Task: estimate the DFT-r2SCAN result for MgZn3S2Se2 [R3m] (-0.5% uniaxial strain along [0001]).
Answer: energy relative to the unstrained cell 0.180 meV/atom and uniaxial stress, positive in tension -0.527 GPa